Simulation summary

compound & symmetry & method & distance to the next valence band of its spin [eV] \\
\hline
monoclinic Li3 Pu1 Rh2 S6 & #12 & DFT (r2SCAN) & 0.25 \\
monoclinic C2 Li2 O6 V1 & #14 & r2SCAN+U & 0.14 \\
orthorhombic Co1 Cu1 O8 Pu2 & #65 & r2SCAN+U & 0.11 \\
monoclinic Na2 Pb3 S6 U1 & #12 & r2SCAN+rVV10 & 0.00 \\